compound; system; method; remark; NQCC C_Q for Ga-71 [MHz]
non-crystalline In–Ga–Zn oxide with [In]:[Ga]:[Zn] = 1:4:1; Ga atom (bonded to 4 O at 1.83 to 1.95 Å) (the highest in coupling of 3 such), pristine, quenched model 7; HSE06 on r2SCAN geometries; "such values missed their lab check; a learned potential made the glass"; 22.9